Simulation summary

| compound | symmetry | system | functional | remark | result |
|---|---|---|---|---|---|
| wurtzite Al₀.₇₅Sc₀.₂₅N with 8.33% Y on the cation sublattice | - | (0001) film, ε_xx = ε_yy = +1%, single SQS cell (Al₃₂Sc₁₂Y₄N₄₈), lowest unconstrained switching pathway found, 48 f.u. switched | r2SCAN | not checked against measurements | polarization switching barrier 58.2 meV per formula unit |
| H-transfer step from adsorbed AlH₂Cl to the W(110) surface, AlH₂Cl* → AlHCl* + H* | - | - | RPBE//rev-vdW-DF2 | this method puts whole depositions too far uphill | ΔE_r (each adsorbed species calculated separately) -0.18 eV |
| a single Cu adatom at a B step (with a triangular microfacet), with Ru in every second site of its edge, of Cu(111) | - | - | RPBE | the same calculation in r2SCAN+rVV10 missed its lab check on barriers; the added element's arrangement is assumed | activation energy for adatom hopping on the upper terrace 0.048 eV; ledge diffusion barrier, hopping at the foot of the step 0.307 eV; step-descent barrier by hopping, from the upper step edge 0.239 eV; Ehrlich–Schwoebel barrier for hopping (step-descent saddle energy minus terrace saddle energy) 0.009 eV; descent saddle-point energy for the exchange mechanism, relative to the upper-edge adsorption site 0.096 eV; Ehrlich–Schwoebel barrier for exchange (step-descent saddle energy minus terrace saddle energy) -0.134 eV |
| cubic gallium arsenide | - | nitrogen at the arsenic position (NAs), with 1 × 10²⁰ cm⁻³ of charge-neutral defects | PBEsol (partly with r2SCAN force constants) + T-matrix and Boltzmann transport | the same calculation in r2SCAN missed its lab check | mean phonon-defect scattering rate at 0.5 THz (force-constant perturbation only) 0.0020 ns⁻¹; mean phonon-defect scattering rate at 1 THz (force-constant perturbation only) 0.11 ns⁻¹; mean phonon-defect scattering rate at 1.5 THz (force-constant perturbation only) 2.0 ns⁻¹; mean phonon-defect scattering rate at 2 THz (force-constant perturbation only) 18 ns⁻¹; mean phonon-defect scattering rate at 3 THz (force-constant perturbation only) 69 ns⁻¹; mean phonon-defect scattering rate at 4 THz (force-constant perturbation only) 4.1 ns⁻¹ |
| alpha-alumina | - | nitrogen at the oxygen position (NO), charge +2, spin 1/2, about C1 symmetry, nucleus: N with 1 O at 1.44 Å and 3 Al at 1.96 to 2.11 Å, part of the defect and with the most spin | HSE06 | - | principal component of A(¹⁴N) with the smallest absolute value -7.99 MHz; intermediate-magnitude principal value of the ¹⁴N hyperfine tensor -8.69 MHz; ¹⁴N hyperfine A-tensor eigenvalue with the largest absolute value 110 MHz; core-polarization contribution to the ¹⁴N isotropic hyperfine coupling constant -39.2 MHz |
| initially bare monoclinic ZrO2(-111), after replacing 6.8 O per nm² by 2 Br each | - | 1.33 nm² cell | r2SCAN+rVV10 | a rebuilt layer, which a real surface needn't reach | mean Bader charge of lifted surface Zr bonded to 4 Br from the added atoms, before modification 2.65 e; average Bader atomic charge after the modification, for lifted surface Zr bonded to 4 of the added Br 2.31 e; avg. Zr–O backbond length, pre-modification (only bonds left intact, raised surface Zr with 4 added Br attached) 2.113 Å; final mean length of the Zr–O back bonds that survive modification, for surface Zr lifted and bonded to 4 added Br 2.012 Å |
| hexagonal wurtzite AlN(0001) slab between the Co-terminated (001) surfaces of two CoSi₂ electrodes shorted together | - | 8 cation layers in the film, CoSi₂ (CaF2 prototype) strained to the film's in-plane lattice, sharp-interface monodomain model | r2SCAN+rVV10 | not checked against measurements | mean out-of-plane polar cation–anion displacement δ_z in the bulk crystal 0.59 Å |
| C15 Al₂Ca | - | J ⟂ [110] within the (001) surface plane, single crystal, Fuchs-Sondheimer-type diffuse surfaces with p = 0 | r2SCAN + a Boltzmann size-effect model | not checked against measurements; its bulk resistivity comes from a calculation that missed its lab check | 295 K resistivity of a 5 nm-thick film 20.2 μΩ-cm; 295 K resistivity of a 10 nm-thick film 15.6 μΩ-cm; 295 K resistivity of a 20 nm-thick film 12.8 μΩ-cm |
| amorphous indium gallium zinc oxide with an atomic ratio of In:Ga:Zn = 2:1:1 | - | In atom (bonded to 5 O; 3.75 Å from the defect) at an O vacancy (charge 0; the missing O was bonded to 1 Ga and 2 Zn; nearest metals Ga at 1.6 Å, Zn at 1.6 Å, Zn at 2.8 Å, Zn at 3.0 Å and Zn at 3.3 Å) | LAK on r2SCAN geometries | such values missed their lab check, which had only other elements; a learned potential made the glass | quadrupole coupling constant C_Q of ¹¹⁵In 284 MHz |
| the reaction 1/2 [RhCl(PF3)2]2(g) + 3/2 Al(C2H5)3(g) → RhAl(s) + 1/2 Al(C2H5)Cl2(g) + 2 PF3(g) + 2 C2H4(g) + 2 C2H6(g) | - | - | rev-vdW-DF2 | this method missed its lab check, putting depositions too far uphill | reaction energy from total electronic energies -1.94 eV; ΔG_rxn (200 °C, each gas at 1 bar) -5.12 eV; ΔG_rxn (300 °C, each gas at 1 bar) -5.73 eV; ΔG_rxn (400 °C, each gas at 1 bar) -6.33 eV |
| titanium disilicide (TiSi₂) | Fddd, No. 70 | nickel at the silicon position (NiSi), cell axes in order of increasing length a, b, c | RPBE | not checked against measurements | ΔE_f relative to the most stable Ni site (Ti-rich limit set by E_f = 0 for a native defect) 0.00 eV; ΔE_f relative to the most stable Ni site (Si-rich limit set by E_f = 0 for a native defect) 3.33 eV; ΔE_f relative to the most stable Ni site (midpoint chemical potentials) 0.81 eV |
| the gas-phase dissociative ionization e⁻ + WHCl5 → WHCl4⁺ + Cl + 2 e⁻ | - | - | PBE0-D3(BJ)//ωB97X-D3(BJ) | not checked against measurements | thermodynamic energy threshold E_thr at 0 K 10.37 eV |
| V₂B₃ | Cmcm, No. 63 | - | r2SCAN+rVV10//rev-vdW-DF2 | not checked against measurements | harmonic formation free energy at 200 °C -0.840 eV atom⁻¹; harmonic formation free energy at 300 °C -0.835 eV atom⁻¹; harmonic formation free energy at 400 °C -0.830 eV atom⁻¹ |
| gas-phase ion-pair formation e⁻ + MoCp(allyl) → Mo(allyl)⁺ + Cp⁻ + e⁻ | - | - | ωB97M-V//ωB97X-D3(BJ) | not checked against measurements; a ground state's spin is unsure | thermodynamic energy threshold E_thr at 0 K 8.51 eV |
| the gas-phase reaction PH2(SiH3) → PH2 + SiH3 | - | - | CCSD(T)//PBE0-D3(BJ) | - | bond dissociation enthalpy, ΔH_298 293.1 kJ mol⁻¹ |
| hydroxylated bixbyite Y₂O₃(111) with a bridging OH coverage of 3.1 per nm², in which 1.0 OH per nm² have been replaced by Cl | - | reaction OH(surface) + 1/2 Cl2(g) → Cl(surface) + 1/2 O2(g) + 1/2 H2(g), periodic surface cell, 1.94 nm² in area | rev-vdW-DF2//r2SCAN+rVV10 | not checked against measurements | mean differential reaction energy over the range from zero to this coverage 0.59 eV |